First-principles data

We ran r2SCAN ΔSCF on r2SCAN+rVV10 geometries on a surface Ru atom (bonded to 6 Al and 4 Ru, and to F of the adsorbate; 0.1 Å above the adsorbate-free surface's top heavy atom) beside reacted SiMe3F (split into C2H6FSi (on Ru) and CH3 (on Ru)) on bare RuAl(110) (coverage 1.00 per nm²) (remark: its lab check passed, but had no case like this; other products may be lower) and found that its Ru 3d5/2 binding energy shift relative to the substrate peak is 0.06 eV, its initial-state contribution to the Ru 3d5/2 core-level shift relative to the substrate peak is 0.17 eV and its final-state (screening) contribution to the Ru 3d5/2 binding energy shift from the substrate line is -0.11 eV.